Computed values

Formula  Space group  Theory  Result
Hf3TaN  Pmn2_1  DFT-r2SCAN  interband ε2 at 0.5 eV 50; interband ε2 at 0.75 eV 33; interband ε2 at 1 eV 26; interband ε2 at 1.25 eV 27; interband ε2 at 1.5 eV 25; interband ε2 at 2 eV 20
Th3Au4  R-3  DFT-r2SCAN  interband ε2 at 3 eV 7.5; interband ε2 at 5 eV 7.7